DFT results

formula; symmetry; system; theory; remark; result
TiY3O; Pm-3m, no. 221; -; SevenNet-l3i5 (machine-learned potential); -; formation energy -1.10 eV per atom
TaZr2TiN4; Cmmm; -; optB88-vdW; -; volume 11.2 Å³ per atom
MnFeAl2; P4/mmm; -1% biaxial strain in the (100) plane; MACE-MPA-0 (machine-learned potential); -; volume 12.4 Å³ per atom
Al6P2AsSb3; P3m1, no. 156; (11-20)-plane biaxial strain: -3%; r2SCAN; -; "lattice constant a 4.060 Å; lattice constant c 19.86 Å; density 3.792 g/cm³; mean distance to the nearest neighbour 2.447 Å; shortest distance from As to its first shell of neighbours 2.426 Å; longest distance from As to its first shell of neighbours 2.490 Å"
NaGeNO; Pmmn, no. 59; -; PBEsol; -; calculated smallest direct gap 1.365 eV
BaAuSi3; I4mm; -; PBEsol; -; phonon-limited resistivity at 300 K 16.0 μΩ cm
Pt4NbV3; I4/mmm; -; r2SCAN+D3(BJ); -; volume 14.4 Å³ per atom
LiAg2La3O6; C2/m; -; PBEsol; -; bulk modulus 95 GPa
YLaCN2O2; P3m1, no. 156; pressure: 5 GPa; GW (G0W0@PBE); -; calculated smallest direct gap 5.196 eV
NiIrMo2; Pmmm, no. 47; -; MACE-MPA-0 (machine-learned potential); -; volume 14.0 Å³ per atom
PdBaO3; P6_3mc, no. 186; -; r2SCAN; -; "lattice constant a 5.720 Å; lattice constant c 5.325 Å; density 6.421 g/cm³; mean distance to the nearest neighbour 2.163 Å; shortest distance from O to its first shell of neighbours 2.007 Å; longest distance from O to its first shell of neighbours 2.020 Å"
Cd3Mg2S3Se2; R3m, no. 160; -; AM05; doubtful: it includes the strain energy of another functional's geometry; formation energy -0.85 eV per atom
CdPb3Se2Te2; R3m, no. 160; -; LDA; without LO-TO splitting; highest zone-center phonon 190 cm⁻¹
Cu4Ti3Si2; P-62m, no. 189; -; MACE-MPA-0 (machine-learned potential); without LO-TO splitting; highest zone-center phonon 339 cm⁻¹
AgRb2Cs3Sb2; R-3m, no. 166; -; GW (G0W0@PBEsol); -; calculated band gap 1.62 eV
B2PSb; R3m, no. 160; +0.5% axial strain in the [0001] direction; LDA; -; "energy relative to the unstrained cell 0.349 meV/atom; uniaxial stress, positive in tension 1.528 GPa"
Sn2Be2P3Sb; C2, no. 5; -; r2SCAN; -; calculated band gap 0.59 eV
HfTi3Zr4N2; Fmmm; -; optB86b-vdW; -; density of states within about 0.4 eV of the Fermi level 0.972 states/eV per atom
Ti4V2CN5; P3m1; -; PBEsol; without LO-TO splitting; highest zone-center phonon 755 cm⁻¹
GaAl2Ag3Se6; C2, no. 5; -; rSCAN; doubtful: it includes the strain energy of another functional's geometry; energy of mixing from AgAlSe2 and AgGaSe2 in the P-4m2 structure 1.017 meV/atom
CaYCuAg; F-43m; -; LDA; -; calculated band gap 0.00 eV
VWCo2Sb2; P-4m2; -; rSCAN; doubtful: it includes the strain energy of another functional's geometry; formation energy 0.06 eV per atom
TlZnCsCl4; I4mm, no. 107; -; HSE06; -; calculated smallest direct gap 5.019 eV
AlGa2Y2N5; R-3m, no. 166; fixed Y2Sc2AlN5 cell; HSE06; -; "mean distance to the nearest neighbour 2.252 Å; mean distance from the Ga site to its 6 nearest neighbours 2.238 Å"